Calculated properties

rev-vdW-DF2 run on substitutional Si at a lattice site 4.5 Å below the stepped Rh(211) surface (remark: this method missed its lab check on pure metals) finished: substitutional formation energy E_form (Si supplied by solid silicon, Rh removed to solid rhodium) = -1.11 eV
RPBE on rescaled rev-vdW-DF2 geometries run on Ir in place of one Co atom 0.7 Å below the Si-terminated CoSi2(111) surface (remark: the same calculation in rev-vdW-DF2 missed its lab check on pure metals; the thin clean slab is slightly more stable with its upper planes slid) finished: energy to replace one cobalt atom with iridium, using solid iridium and ferromagnetic solid cobalt as reservoirs = -0.34 eV, energy change on moving the impurity to this site from an equivalent site 3.8 Å below the surface = -0.34 eV
RPBE on rescaled rev-vdW-DF2 geometries run on F-doped Pd(100) (one substitutional dopant, site 1.9 Å below the surface) (remark: the same calculation in rev-vdW-DF2 missed its lab check on pure metals; metastable, as the impurity lies over 1 eV lower away from the site) finished: formation energy of substitutional F on the Pd site relative to HF(g) − 1/2 H2(g) and Pd(s) = 2.92 eV, energy change on moving the impurity to this site from an equivalent site 3.9 Å below the surface = 0.09 eV
r²SCAN+rVV10 on rescaled rev-vdW-DF2 geometries run on B in place of one Ta atom 1.3 Å below the Al-terminated Al3Ta(110) surface, B relaxes off the site (remark: the same calculation in rev-vdW-DF2 missed its lab check on pure metals) finished: energy change on replacing one tantalum atom with boron drawn from gaseous BH3 less 3/2 H2, the removed atom going to solid tantalum = 2.57 eV, energy change on moving the impurity to this site from an equivalent site 4.0 Å below the surface = -0.03 eV
rev-vdW-DF2 run on Zn substituting for one Ti atom at a depth of 4.2 Å in Al-terminated γ-TiAl(110), indices of the four-atom cell (remark: this method missed its lab check on pure metals) finished: substitutional formation energy E_form (Zn supplied by solid zinc, Ti removed to solid titanium) = 0.37 eV
r²SCAN+rVV10 on rescaled rev-vdW-DF2 geometries run on one phosphorus atom incorporated on the molybdenum sublattice of Mo3Si at 1.5 Å below the silicon-terminated (110) face, P relaxes off the site (remark: the same calculation in rev-vdW-DF2 missed its lab check on pure metals) finished: energy change on replacing one molybdenum atom with phosphorus drawn from gaseous PH3 less 3/2 H2, the removed atom going to solid molybdenum = 0.16 eV, energy change on moving the impurity to this site from an equivalent site 4.1 Å below the surface = -0.84 eV
r²SCAN+rVV10 on rescaled rev-vdW-DF2 geometries run on S replacing one Ni atom in the topmost atomic layer of the Ni-terminated (100) surface of δ-Ni2Si, axes b < a < c, S relaxes off the site (remark: the same calculation in rev-vdW-DF2 missed its lab check on pure metals; the clean slab may be magnetic; run without spin, though it may be magnetic; metastable, as the impurity lies lower away from the site) finished: substitution energy with S referenced to gas-phase H2S minus H2 and Ni to ferromagnetic bulk Ni = -0.87 eV
BEEF-vdW on rescaled rev-vdW-DF2 geometries run on Ru in place of one Si atom 2.5 Å below the Ni/Si-terminated NiSi(111) surface, axes b < a < c, Ru relaxes off the site (remark: the same calculation in rev-vdW-DF2 missed its lab check on pure metals; a whole plane shifted sideways, so it may depend on the slab's size) finished: substitutional formation energy E_form (Ru supplied by solid ruthenium, Si removed to solid silicon) = 1.43 eV, energy change on moving the impurity to this site from an equivalent site 4.9 Å below the surface = -0.73 eV
RPBE on rescaled rev-vdW-DF2 geometries run on Cl in place of one Ta atom 3.3 Å below the Si-terminated TaSi2(10-12) surface, Cl relaxes off the site (remark: the same calculation in rev-vdW-DF2 missed its lab check on pure metals; a host atom moved far off its site; metastable, as a structure with a displaced host atom lies over 1 eV lower) finished: formation energy of substitutional Cl on the Ta site relative to HCl(g) − 1/2 H2(g) and Ta(s) = 5.66 eV, energy change on moving the impurity to this site from an equivalent site 4.2 Å below the surface = -0.37 eV
RPBE on rescaled rev-vdW-DF2 geometries run on substitutional Ti at the Co site 3.0 Å below the Co/Si-terminated CoSi(100) surface (remark: the same calculation in rev-vdW-DF2 missed its lab check on pure metals; the clean slab may be magnetic) finished: energy to replace one cobalt atom with titanium, using solid titanium and ferromagnetic solid cobalt as reservoirs = 0.88 eV
r²SCAN+rVV10 on rescaled rev-vdW-DF2 geometries run on substitutional In at the Al site 4.1 Å below the Al/Co-terminated CoAl(110) surface (remark: the same calculation in rev-vdW-DF2 missed its lab check on pure metals; the slab may have a lower magnetic state) finished: energy change on replacing one aluminum atom with indium drawn from gaseous InH3 less 3/2 H2, the removed atom going to solid aluminum = 0.26 eV
rev-vdW-DF2 run on substitutional S at a lattice site 1.7 Å below the ferromagnetic Ni(100) surface, S relaxes off the site (remark: this method missed its lab check on pure metals; metastable, as the impurity lies over 1 eV lower away from the site) finished: substitution energy with S referenced to gas-phase H2S minus H2 and Ni to ferromagnetic bulk Ni = 0.03 eV, energy change on moving the impurity to this site from an equivalent site 5.2 Å below the surface = -0.22 eV
RPBE on rescaled rev-vdW-DF2 geometries run on Sb_Ru substitutional defect in the outermost plane of the stepped Ru(10-15) facet (remark: the same calculation in rev-vdW-DF2 missed its lab check on pure metals) finished: energy change on replacing one ruthenium atom with antimony drawn from gaseous SbH3 less 3/2 H2, the removed atom going to solid ruthenium = -3.44 eV, energy change on moving the impurity to this site from an equivalent site 3.9 Å below the surface = -3.28 eV
rev-vdW-DF2 run on one indium atom replacing aluminum in the uppermost plane of the aluminum-terminated (001) face of theta-CuAl2 (remark: this method missed its lab check on pure metals) finished: energy change on replacing one aluminum atom with indium drawn from gaseous InH3 less 3/2 H2, the removed atom going to solid aluminum = -2.19 eV, energy change on moving the impurity to this site from an equivalent site 4.7 Å below the surface = -0.74 eV
rev-vdW-DF2 run on single Ge-for-Al substitution in the surface plane of RuAl(110) with mixed Al/Ru termination (remark: this method missed its lab check on pure metals) finished: substitutional formation energy E_form (Ge supplied by solid germanium, Al removed to solid aluminum) = -0.04 eV, energy change on moving the impurity to this site from an equivalent site 4.2 Å below the surface = -0.54 eV
BEEF-vdW on rescaled rev-vdW-DF2 geometries run on substitutional S at the Ni site 4.2 Å below the Al/Ni-terminated NiAl(110) surface (remark: the same calculation in rev-vdW-DF2 missed its lab check on pure metals) finished: substitution energy with S referenced to gas-phase H2S minus H2 and Ni to ferromagnetic bulk Ni = 2.64 eV
RPBE on rescaled rev-vdW-DF2 geometries run on substitutional F on one Si site 0.5 Å below the Si-terminated (112) surface of tetragonal WSi2, F relaxes off the site (remark: the same calculation in rev-vdW-DF2 missed its lab check on pure metals; a whole plane shifted sideways, so it may depend on the slab's size; metastable, as the impurity lies lower away from the site) finished: formation energy of substitutional F on the Si site relative to HF(g) − 1/2 H2(g) and Si(s) = 0.13 eV, energy change on moving the impurity to this site from an equivalent site 4.4 Å below the surface = -3.62 eV
RPBE on rescaled rev-vdW-DF2 geometries run on Al-terminated Al3Ti(110) surface with one Al atom at 5.4 Å depth replaced by I (remark: the same calculation in rev-vdW-DF2 missed its lab check on pure metals) finished: formation energy of substitutional I on the Al site relative to HI(g) − 1/2 H2(g) and Al(s) = 2.49 eV
rev-vdW-DF2 run on Si-terminated tetragonal MoSi2(112) with one Mo atom 3.1 Å below the surface replaced by Pd (remark: this method missed its lab check on pure metals) finished: substitutional formation energy E_form (Pd supplied by solid palladium, Mo removed to solid molybdenum) = 1.15 eV, energy change on moving the impurity to this site from an equivalent site 5.0 Å below the surface = -0.49 eV
RPBE on rescaled rev-vdW-DF2 geometries run on substitutional Ag at the Rh site 4.3 Å below the Al/Rh-terminated RhAl(110) surface (remark: the same calculation in rev-vdW-DF2 missed its lab check on pure metals) finished: substitutional formation energy E_form (Ag supplied by solid silver, Rh removed to solid rhodium) = 2.52 eV
PBEsol on r²SCAN geometries run on Pd_Ru substitutional defect in amorphous Ru50Ta50, mean over sites (remark: not checked against measurements; a learned potential made the glass; only 2 sites gave a value) finished: substitutional energy with respect to bulk palladium and bulk ruthenium = -0.13 eV
BEEF-vdW on rescaled rev-vdW-DF2 geometries run on Ru in place of one Ti atom 3.8 Å below the Si/Ti-terminated Ti5Si3(0001) surface (remark: the same calculation in rev-vdW-DF2 missed its lab check on pure metals) finished: substitutional formation energy E_form (Ru supplied by solid ruthenium, Ti removed to solid titanium) = -0.17 eV
BEEF-vdW on rescaled rev-vdW-DF2 geometries run on substitutional B at a lattice site 4.0 Å below the stepped Mo(321) surface (remark: the same calculation in rev-vdW-DF2 missed its lab check on pure metals) finished: energy change on replacing one molybdenum atom with boron drawn from gaseous BH3 less 3/2 H2, the removed atom going to solid molybdenum = 1.14 eV
rev-vdW-DF2 run on one ruthenium atom incorporated on the niobium sublattice of NbSi2 at 4.1 Å below the silicon-terminated (10-12) face (remark: this method missed its lab check on pure metals) finished: substitutional formation energy E_form (Ru supplied by solid ruthenium, Nb removed to solid niobium) = 0.75 eV
RPBE on rescaled rev-vdW-DF2 geometries run on substitutional Ti at a lattice site 4.0 Å below the ferromagnetic Co(0001) surface (remark: the same calculation in rev-vdW-DF2 missed its lab check on pure metals) finished: energy to replace one cobalt atom with titanium, using solid titanium and ferromagnetic solid cobalt as reservoirs = -0.51 eV
PBEsol on r²SCAN geometries run on W_Ti substitutional defect in amorphous Ti47N33O20, mean over sites (remark: not checked against measurements; a learned potential made the glass) finished: substitutional energy with respect to bulk tungsten and bulk titanium = 2.76 eV
rev-vdW-DF2 run on Ge-doped W(100) (one substitutional dopant, site 3.1 Å below the surface) (remark: this method missed its lab check on pure metals) finished: substitutional formation energy E_form (Ge supplied by solid germanium, W removed to solid tungsten) = 1.03 eV, energy change on moving the impurity to this site from an equivalent site 4.6 Å below the surface = -0.47 eV
rev-vdW-DF2 run on Si-terminated NiSi2(111) surface with one Si atom at 3.0 Å depth replaced by Mg (remark: this method missed its lab check on pure metals) finished: substitutional formation energy E_form (Mg supplied by solid magnesium, Si removed to solid silicon) = -0.45 eV, energy change on moving the impurity to this site from an equivalent site 4.6 Å below the surface = -0.08 eV
BEEF-vdW on rescaled rev-vdW-DF2 geometries run on single Sb-for-Al substitution in the surface plane of Al3Sc(111) with mixed Al/Sc termination (remark: the same calculation in rev-vdW-DF2 missed its lab check on pure metals) finished: energy change on replacing one aluminum atom with antimony drawn from gaseous SbH3 less 3/2 H2, the removed atom going to solid aluminum = -2.21 eV, energy change on moving the impurity to this site from an equivalent site 4.9 Å below the surface = -1.48 eV
RPBE on rescaled rev-vdW-DF2 geometries run on C replacing one Rh atom at a depth of 0.8 Å in Si-terminated RhSi(011) (MnP structure), axes b < a < c, C relaxes off the site (remark: the same calculation in rev-vdW-DF2 missed its lab check on pure metals) finished: substitution energy of C for Rh (C referenced to gas-phase CH4 minus 2 H2, Rh to solid Rh) = 5.22 eV
RPBE on rescaled rev-vdW-DF2 geometries run on Al in place of one Si atom 4.4 Å below the Si-terminated C54-TiSi2(111) surface, axes a < b < c (remark: the same calculation in rev-vdW-DF2 missed its lab check on pure metals; the clean surface is partly reconstructed) finished: substitutional formation energy E_form (Al supplied by solid aluminum, Si removed to solid silicon) = 0.28 eV
r²SCAN+rVV10 on rescaled rev-vdW-DF2 geometries run on As in place of one Ti atom 2.2 Å below the TiN(100) surface (remark: the same calculation in rev-vdW-DF2 missed its lab check on pure metals) finished: energy change on replacing one titanium atom with arsenic drawn from gaseous AsH3 less 3/2 H2, the removed atom going to solid titanium = 6.72 eV, energy change on moving the impurity to this site from an equivalent site 4.2 Å below the surface = 0.05 eV